We ran HSE06 on r²SCAN geometries on an O atom (bonded to 3 In and 1 Zn; 3.20 Å from the defect) at an O vacancy (charge 0; the missing O was bonded to 3 In; nearest metals In at 1.7 Å, In at 2.3 Å, In at 2.5 Å, In at 3.0 Å and In at 3.2 Å) in amorphous In-Zn-O with In:Zn = 2:1 (remark: such values missed their lab check; a learned potential made the glass; the structure isn't a minimum in HSE06) and found that its ¹⁷O quadrupole coupling C_Q (eQV_zz/h) is -2.22 MHz.
We ran r²SCAN on an O atom (bonded to 3 Ga at 1.83 to 1.96 Å) in amorphous Ga-Zn-O with Ga:Zn = 2:1 (pristine, quenched model 6) (remark: such values missed their lab check; a learned potential made the glass) and found that its ¹⁷O quadrupole coupling C_Q (eQV_zz/h) is 5.51 MHz and its quadrupolar asymmetry parameter ηQ is 0.21.
We ran LAK on r²SCAN geometries on an O atom (bonded to 2 In and 2 Ga; 3.26 Å from the defect) at an O vacancy holding one H (charge +1; as H on metal; the missing O was bonded to 1 In and 2 Ga; nearest metals Ga at 1.7 Å, In at 2.2 Å, Ga at 2.4 Å, In at 3.2 Å and Ga at 3.6 Å) in amorphous In-Ga-O with In:Ga = 1:2 (remark: such values missed their lab check; a learned potential made the glass) and found that its ¹⁷O quadrupole coupling C_Q (eQV_zz/h) is 3.02 MHz.
We ran LAK on r²SCAN geometries on an O atom (bonded to 1 In and 3 Zn; 3.27 Å from the defect) at an O vacancy (charge 0; the missing O was bonded to 1 In and 2 Zn; nearest metals Zn at 1.6 Å, Zn at 1.6 Å, In at 1.9 Å, Zn at 3.3 Å and Zn at 3.4 Å) in amorphous In-Zn oxide (In:Zn = 1:2) (remark: such values missed their lab check; a learned potential made the glass) and found that its ¹⁷O quadrupole coupling C_Q (eQV_zz/h) is -2.05 MHz.
When an O atom (bonded to 3 Ga; to 1 In and 3 Ga without the defect; 3.18 Å from the defect) at an O vacancy (charge +2; the missing O was bonded to 1 In and 2 Ga; nearest metals Ga at 2.3 Å, Ga at 2.4 Å, In at 2.6 Å, Zn at 2.8 Å and Ga at 3.1 Å) in In-Ga-Zn oxide (amorphous, 2:3:1 metal atomic ratio) is calculated with HSE06 on r²SCAN geometries (remark: such values missed their lab check; a learned potential made the glass; includes a lasting rearrangement of the glass), the ¹⁷O quadrupole coupling C_Q (eQV_zz/h) is 4.18 MHz.
When an O atom (neighbours Zn at 1.94 Å (which has 4 O), Zn at 2.05 Å (4 O), In at 2.07 Å (5 O), Zn at 2.13 Å (4 O); 1.94 Å from the defect) at an O vacancy (charge +2; the missing O was bonded to 1 In, 1 Ga and 1 Zn; nearest metals Zn at 1.9 Å, In at 2.2 Å, Zn at 2.5 Å, Ga at 3.1 Å and Zn at 3.4 Å) in amorphous phase of InGaZnO₄ (270 K/ps quench) is calculated with LAK on r²SCAN geometries (remark: such values missed their lab check; a learned potential made the glass; includes a lasting rearrangement of the glass; the sign means little, as η is near 1), the ¹⁷O quadrupole coupling C_Q (eQV_zz/h) is 2.88 MHz and the quadrupolar asymmetry parameter ηQ is 0.97.
When an O atom (bonded to 4 In and 1 Zn; 3.24 Å from the defect) at an O vacancy holding one H (charge -1; as H on metal; the missing O was bonded to 4 In; nearest metals In at 1.9 Å, In at 1.9 Å, In at 2.2 Å, In at 2.7 Å and In at 3.9 Å) in In-Ga-Zn oxide (amorphous, 4:1:1 metal atomic ratio) is calculated with HSE06 on r²SCAN geometries (remark: such values missed their lab check; a learned potential made the glass; it may ionize in a larger cell; metals trap two of the electrons, and in HSE06 such forms are almost never as stable as charge +1), the ¹⁷O quadrupole coupling C_Q (eQV_zz/h) is 1.40 MHz.
When an O atom (bonded to 3 In and 1 Ga at 1.85 to 2.38 Å) in amorphous In-Ga-O with In:Ga = 2:1 (pristine, quenched model 7) is calculated with r²SCAN (remark: such values missed their lab check; a learned potential made the glass), the ¹⁷O quadrupole coupling C_Q (eQV_zz/h) is 3.18 MHz and the quadrupolar asymmetry parameter ηQ is 0.25.